Computed values

Within GGA-PBEsol, CoIr in P4/mmm is found to have a magnetic moment of 0.45 μB/atom.